Q: What does HSE06 give for F_i in the amorphous HfO2 plus amorphous SiO2 stack between TiN(001) electrodes, with an excess O areal density of 1.7 nm⁻² (2.6 Å inside the electrode from interface 1 (with the amorphous HfO2), 8.6×10¹³ per cm²) (remark: one site in one model; not checked against measurements)?
A: The formation energy at the electrode's Fermi level (against F2 molecules) is 1.97 eV.